First-principles data

| Crystal | System | Theory | Nearest-neighbor distance from the molecule's O to surface Zr [Å] | Nearest-neighbor distance from the molecule's H to surface O [Å] | Largest relative O–H bond length change (elongation) in the adsorbed molecule [%] | sum of the Bader net atomic charges over the adsorbed molecule [e] |
|---|---|---|---|---|---|---|
| hydroxylated monoclinic ZrO2(-111) with 4.5 bridging OH nm⁻² | H2O adsorbed on a full inhibitor layer of bis(dimethylamino)dimethylsilane (bound by SiMe2(NMe2)2 + H* → SiC4H12N* + C2H7N; 2.3 per nm²), 1.33 nm² surface unit cell | r2SCAN+rVV10 | 2.40 | 1.69 | 4 | -0.01 |